| crystal | space group | system | method | remark | result | observed |
|---|---|---|---|---|---|---|
| Fe2O3 | R-3c | - | PBE | - | N(E) within ~0.2 eV of EF 0.776 states/eV per atom; spin polarisation near the Fermi level -99.33 %; maximum local spin moment 0.937 Bohr magnetons | ordered moment = 4.9 μB (hematite, for Fe, bulk) |
| LiScO2 (lithium scandium oxide) | P4_12_12 | (001)-oriented surface, 4.9 Å thick layer | PBEsol | - | electron affinity 1.66 eV | - |
| FeNiF4 | Cmmm | neutral hydrogen at an interstitial site, pure-element reservoirs, 24-atom supercell | AM05 | - | formation enthalpy 0.84 eV | - |
| Zr2Si (dizirconium silicide) | I4/mcm | substitutional scandium impurity at the zirconium site, 1 out of 16 | LDA | - | N(E) within ~0.4 eV of EF 0.631 states/eV per atom | - |
| KHS (potassium sulfhydrate) | P2_1/m | (010)-oriented surface, 4.9 Å thick layer | PBEsol | - | film thickness measured between the outermost atomic centers 3.697 angstrom; min. internuclear distance 1.361 angstrom | - |
| Ag5W3 | Im-3m | - | PBE | - | N(E) within ~0.4 eV of EF 1.073 states/eV per atom | - |
| B3NP2 (100) surface | Imm2 | 6.0 Å thick layer | r2SCAN | - | ionisation energy 5.78 eV | - |
| rutile germanium(IV) oxide (100) surface | - | 4.4 Å thick layer | HSE06@PBE | - | theoretical VBM–CBM gap 4.34 eV | bulk GeO2 (rutile, P42/mnm): optical gap = 5.35 eV (direct-allowed transition) |
| K2PdO2 (010) surface | Immm | 5.3 Å thick layer | PBEsol | - | electron affinity 1.52 eV | - |
| BaThTe4 | C2/m | - | MACE-MPA-0 (machine-learned potential) | - | lowest q = 0 optical phonon frequency ν_opt (minus sign if imaginary) 34.29 cm-1 | - |
| MoP (molybdenum monophosphide) | P6_3/mmc | (11-20)-oriented surface, 6.4 Å thick layer | r2SCAN | - | N(E) within ~0.2 eV of EF 0.808 states/eV per atom | - |
| KC (100) surface | Immm | 4.7 Å thick layer | HSE03 | - | electron affinity 0.88 eV | - |
| HfWO4 (100) surface | P-1 | 10.0 Å thick layer | PET-OMAD-S (machine-learned potential) | - | E_surf 1.82 J/m² | - |
| vanadium(IV) oxide(R) | - | (001)-oriented surface, 4.1 Å thick layer | PET-MAD-S 1.6 (machine-learned potential) | - | E_surf 1.53 J/m² | - |
| LaScNb2O8 | C2 | - | MACE-MPA-0 (machine-learned potential) | - | bulk elastic modulus 126 GPa | - |
| Ag3Zn | - | (111)-oriented slab, ~9 Å thick, outermost Ag replaced by Sn | PBEsol | - | work function φ 3.74 eV | - |
| Si2GeC | P-4m2 | - | PET-OMat-S (machine-learned potential) | - | isotropic shear modulus μ (Hill approximation) 52.37 GPa; isotropic Young's modulus in the Voigt–Reuss–Hill (VRH) scheme 136.1 GPa; polycrystalline Poisson's ratio ν (Hill average) 0.300; polycrystalline P-wave velocity 6.931 km s⁻¹; polycrystalline transverse sound velocity 3.708 km s⁻¹; Debye temperature ΘD from the average sound velocity 496.2 K | - |
| C40 NbSi2 | P6222 | (0001) surface, 10.9 Å film | r2SCAN | - | N(E) within ~0.2 eV of EF 0.732 states/eV per atom | - |
| Sc7Cl10 (heptascandium decachloride) | C2/m | neutral hydrogen at an interstitial site, 51 atoms/cell | r2SCAN | - | N(E) within ~0.4 eV of EF 0.444 states/eV per atom | - |
| B27 titanium monosilicide | - | - | PBE | doubtful: it includes the strain energy of another functional's geometry | ΔHf -0.76 eV atom⁻¹ | formation enthalpy = -159 kJ/mol |
| ZnAl3C3 (11-20) surface | R3m | 5.1 Å thick layer | PBEsol | - | theoretical VBM–CBM gap 0.00 eV | - |
| ordered PbSe0.5Te0.5 | P-1 | substitutional antimony impurity at the selenium site, 1 out of 8 | r2SCAN | doubtful: the cells may differ in a second way, such as a distortion that only some of them made, so their differences needn't come from the stated change | energy of substitution 1.81 eV | - |
| RuCuAl2 (110) surface | P4/mmm | 8.6 Å thick layer | LDA | doubtful: it includes the strain energy of another functional's geometry | E_surf 2.13 J/m² | - |
| Hf2Ni8AsP3 | Amm2 | - | PBEsol | - | N(E) within ~0.4 eV of EF 0.672 states/eV per atom; ΔE_mix vs. P42/mnm HfNi4As2 and P42/mnm HfNi4P2 2.501 meV per atom | - |
| monoclinic BaBiO3 | C2/m | - | PBE+D3 | - | N(E) within ~0.4 eV of EF 0.049 states/eV per atom | - |
| Zr2N | P42/mnm | (100) surface, 5.4 Å film | PBEsol | - | work function φ 3.46 eV | - |
| Ag3Sb (100) surface | Pmmn | 7.2 Å thick layer | PBE+D3(BJ) | doubtful: it includes the strain energy of another functional's geometry | E_surf 0.97 J/m² | - |
| rock-salt rubidium bromide (110) surface | Fm-3m | 14.5 Å thick layer | HSE06 | - | theoretical smallest valence-to-conduction band gap at the same k-point 4.898 eV | bulk RbBr (rocksalt, Fm-3m): band gap = 7.4 eV |
| HfTaC2 (11-20) surface | R-3m | 9.5 Å thick layer | PBE | - | work function φ 3.72 eV | - |
| ZrGe | Pnma | (100) surface, 10.5 Å film | PBEsol | - | work function φ 2.82 eV | - |
| 4H-ZnS | P63mc | (10-10) surface, 10.0 Å film | r2SCAN | doubtful: it includes the strain energy of another functional's geometry | E_surf 0.62 J/m² | - |
| Pt5AgCu3Al3 | P2/m | substitutional gold impurity at the platinum site (next to 2 Ag, 4 Al, 4 Cu and 2 Pt), dopant: Au, 20% | revPBE+SOC | - | N(E) within ~0.4 eV of EF 0.286 states/eV per atom | - |